wurtzite Al0.75Sc0.25N doped with 8.33% La on the cation sites, stress-free, one quasi-random Al32Sc12La4N48 cell, lowest unconstrained path found for polarization reversal in 48 formula units by HSE06 on r2SCAN+rVV10 geometries (remark: not checked against measurements) -> switching barrier 55.8 meV per formula unit
polar Pca2₁ phase of HfO2 with 25 cat.% Zr, stress-free, one quasi-random Hf24Zr8O64 cell, uniform polarization reversal through the tetragonal structure by r2SCAN (remark: not checked against measurements) -> switching barrier 72.5 meV per formula unit, energy of the reversed state relative to the start, with the dopants left in place -0.1 meV per formula unit, spontaneous polarization (half the charge switched along c) 52.1 μC/cm²
Ca-Ti co-doped wurtzite AlN with 16.7% Ca and 16.7% Ti on the cation sites, stress-free, one quasi-random Al32Ca8Ti8N48 cell, uniform polarization reversal through the layered hexagonal structure by HSE06 on r2SCAN+rVV10 geometries (remark: not checked against measurements) -> switching barrier 174.6 meV per formula unit
HfO2 (polar orthorhombic Pca2₁) doped with Sc on 12.5% of the cation sublattice and charge-balanced by vacancies on 3.12% of O sites, stress-free, one quasi-random Hf28Sc4O62 cell, uniform polarization reversal with oxygen crossing the cation planes, through Pbcm by r2SCAN (remark: not checked against measurements) -> switching barrier 170.8 meV per formula unit, energy of the reversed state relative to the start, with the dopants left in place 7.2 meV per formula unit, spontaneous polarization (half the charge switched along c) 70.4 μC/cm²
wurtzite Al0.67Sc0.33N doped with 12.5% Gd on the cation sites, stress-free, one quasi-random Al26Sc16Gd6N48 cell, lowest unconstrained path found for polarization reversal in 48 formula units by LDA (remark: not checked against measurements) -> switching barrier 46.1 meV per formula unit
polar orthorhombic (Pca21) HfO2 with Ti on 6.25% of the cation sites, (001) film at -2% biaxial strain, one quasi-random Hf30Ti2O64 cell, uniform polarization reversal through the tetragonal structure by HSE06 on r2SCAN+rVV10 geometries (remark: not checked against measurements) -> switching barrier 86.1 meV per formula unit
In/Ta co-substituted Pca2₁ ZrO2 (In on 3.12% of cation sites, Ta on 3.12% of cation sites), stress-free, one quasi-random Zr30InTaO64 cell, uniform polarization reversal with oxygen crossing the cation planes, through Pbcm by LDA (remark: not checked against measurements) -> switching barrier 131.2 meV per formula unit, energy of the reversed state relative to the start, with the dopants left in place -0.2 meV per formula unit, spontaneous polarization (half the charge switched along c) 66.4 μC/cm²
HfO2 (polar orthorhombic Pca2₁) doped with Mg on 3.12% of the cation sublattice and charge-balanced by vacancies on 1.56% of O sites, (111) film at -1% biaxial strain, one quasi-random Hf31MgO63 cell, uniform polarization reversal with oxygen crossing the cation planes, through Pbcm by r2SCAN+rVV10 (remark: not checked against measurements) -> switching barrier 155.8 meV per formula unit, energy of the reversed state relative to the start, with the dopants left in place 0.4 meV per formula unit, spontaneous polarization (half the charge switched along c) 66.0 μC/cm², spontaneous polarization (normal to the film) 38.9 μC/cm²
polar orthorhombic (Pca21) ZrO2 with Ga on 6.25% of the cation sites and Ta on 6.25% of the cation sites, stress-free, one quasi-random Zr28Ga2Ta2O64 cell, uniform polarization reversal with oxygen crossing the cation planes, through Pbcm by r2SCAN+rVV10 (remark: not checked against measurements) -> switching barrier 123.5 meV per formula unit, energy of the reversed state relative to the start, with the dopants left in place 3.2 meV per formula unit, spontaneous polarization (half the charge switched along c) 72.7 μC/cm²
Ca-Ta co-doped wurtzite AlN with 16.7% Ca and 8.33% Ta on the cation sites, stress-free, one quasi-random Al36Ca8Ta4N48 cell, uniform polarization reversal through the layered hexagonal structure by r2SCAN+rVV10 (remark: not checked against measurements) -> switching barrier 205.3 meV per formula unit, energy of the reversed state relative to the start, with the dopants left in place 19.9 meV per formula unit, spontaneous polarization (half the charge switched along c) 122.5 μC/cm²
germanium-doped Pca2_1 ZrO2 (6.25% of cation sites) with the dopants filling neighbouring cation planes perpendicular to the polar c axis successively, stress-free, Zr30Ge2O64 cell, uniform polarization reversal through the tetragonal structure by HSE06 on r2SCAN+rVV10 geometries (remark: not checked against measurements; the path passes a structure below both polar states) -> switching barrier 4.4 meV per formula unit
polar orthorhombic (Pca21) ZrO2, (001) film at -1% biaxial strain, uniform polarization reversal with the polar and spacer layers swapping roles by HSE06 on r2SCAN+rVV10 geometries (remark: not checked against measurements) -> switching barrier 42.6 meV per formula unit
polar orthorhombic (Pca21) Hf0.5Zr0.5O2 with Sn on 12.5% of the cation sites, stress-free, one quasi-random Hf14Zr14Sn4O64 cell, uniform polarization reversal with oxygen crossing the cation planes, through Pbcm by PBEsol (remark: not checked against measurements) -> switching barrier 150.0 meV per formula unit, energy of the reversed state relative to the start, with the dopants left in place 0.7 meV per formula unit, spontaneous polarization (half the charge switched along c) 70.8 μC/cm²
Hf0.5Zr0.5O2 (polar orthorhombic Pca2₁) doped with Ca on 3.12% of the cation sublattice and charge-balanced by vacancies on 1.56% of O sites, (001) film at -1% biaxial strain, one quasi-random Zr16Hf15CaO63 cell, uniform polarization reversal with oxygen crossing the cation planes, through Pbcm by r2SCAN+rVV10 (remark: not checked against measurements) -> switching barrier 148.1 meV per formula unit, energy of the reversed state relative to the start, with the dopants left in place 0.9 meV per formula unit, spontaneous polarization (half the charge switched along c) 65.4 μC/cm²
polar Pca2₁ phase of Hf0.5Zr0.5O2 with 9.38 cat.% Ti, stress-free, one quasi-random Zr15Hf14Ti3O64 cell, uniform polarization reversal with the polar and spacer layers swapping roles by LDA (remark: not checked against measurements; another path to the same state is lower) -> switching barrier 111.5 meV per formula unit
wurtzite GaN doped with 33.3% Y on the cation sites, (0001) film at 0% biaxial strain, one quasi-random Ga32Y16N48 cell, lowest unconstrained path found for polarization reversal in 48 formula units by r2SCAN (remark: not checked against measurements) -> switching barrier 45.6 meV per formula unit
polar Pca2₁ phase of ZrO2 with 3.12 cat.% Ce, stress-free, one quasi-random Zr31CeO64 cell, uniform polarization reversal with the polar and spacer layers swapping roles by LDA (remark: not checked against measurements) -> switching barrier 32.5 meV per formula unit, energy of the reversed state relative to the start, with the dopants left in place -0.1 meV per formula unit, spontaneous polarization (half the charge switched along c) 54.9 μC/cm²
polar orthorhombic (Pca21) Hf0.5Zr0.5O2 with Y on 3.12% of the cation sites and Ta on 3.12% of the cation sites, stress-free, one quasi-random Hf15Zr15YTaO64 cell, uniform polarization reversal with oxygen crossing the cation planes, through Pbcm by r2SCAN (remark: not checked against measurements) -> switching barrier 160.6 meV per formula unit, energy of the reversed state relative to the start, with the dopants left in place 0.8 meV per formula unit, spontaneous polarization (half the charge switched along c) 68.8 μC/cm²
ZnO in the B4 (wurtzite) structure, (0001) film at +1% biaxial strain, uniform polarization reversal through the layered hexagonal structure by LDA (remark: not checked against measurements) -> switching barrier 214.3 meV per formula unit
Hf0.5Zr0.5O2 (polar orthorhombic Pca2₁) doped with In on 18.8% of the cation sublattice and charge-balanced by vacancies on 4.69% of O sites, stress-free, one quasi-random Hf13Zr13In6O61 cell, uniform polarization reversal with the polar and spacer layers swapping roles by r2SCAN (remark: not checked against measurements; the polar phase is strongly distorted; a more distorted form of the stress-free polar phase is lower) -> switching barrier 35.6 meV per formula unit, energy of the reversed state relative to the start, with the dopants left in place 35.2 meV per formula unit, spontaneous polarization (half the charge switched along c) 37.1 μC/cm²
wurtzite-type GaN doped with zinc on 8.33% of the cation sites and oxygen on 8.33% of the anion sites, stress-free, one quasi-random Ga44Zn4N44O4 cell, lowest unconstrained path found for polarization reversal in 48 formula units by LDA (remark: not checked against measurements) -> switching barrier 113.7 meV per formula unit
wurtzite AlN with In on 16.7% of the cation sites, (0001) film at -1% biaxial strain, one quasi-random Al40In8N48 cell, uniform polarization reversal through the layered hexagonal structure by HSE06 on r2SCAN+rVV10 geometries (remark: not checked against measurements) -> switching barrier 578.4 meV per formula unit
polar Pca2₁ phase of Hf0.5Zr0.5O2 with 3.12 cat.% Ce, stress-free, one quasi-random Zr16Hf15CeO64 cell, uniform polarization reversal with the polar and spacer layers swapping roles by r2SCAN (remark: not checked against measurements; another path to the same state is lower) -> switching barrier 65.3 meV per formula unit
Mg-Ti co-doped wurtzite GaN with 4.17% Mg and 4.17% Ti on the cation sites, stress-free, one quasi-random Ga44Mg2Ti2N48 cell, lowest unconstrained path found for polarization reversal in 48 formula units by r2SCAN+rVV10 (remark: not checked against measurements) -> switching barrier 112.6 meV per formula unit